DFT results

pristine W(110), tetrakis(dimethylamido)zirconium adsorbed, 1.13 nm² cell by r2SCAN+rVV10 -> shortest distance from the molecule's Zr to the surface's W 2.99 angstrom, shortest distance from the molecule's N to the surface's W 2.27 angstrom, max. Δd/d_0 of the molecule's Zr-N bonds on adsorption 8 %, sum of the Bader net atomic charges over the adsorbed molecule -0.42 e